Calculated properties

We ran r2SCAN on HSE06 geometries on Y replacing Hf neighboring Al replacing Hf (Y_Hf–Al_Hf) in o-hafnium dioxide (Pca2_1) (charge -1, spin 1/2, about C1 symmetry, nucleus: Hf with 7 O at 2.02 to 2.29 Å, 2.29 Å from the atom with the most spin) (remark: this charge is never the stable one; the electron may be partly the host's own) and found that its N↑ − N↓ in the atom's Voronoi cell is -0.007 electrons.

We ran PBEsol on HSE06 geometries on B on C's site next to interstitial F in 4H-SiC (P63mc) (4H polytype, charge -1, spin 1/2, on the quasi-cubic site of C, about Cs symmetry, nucleus: Si with 3 C at 1.88 to 1.90 Å and 1 B at 1.91 Å, 1.91 Å from the atom with the most spin) (remark: this charge is never the stable one) and found that its N↑ − N↓ in the atom's Voronoi cell is 0.054 electrons.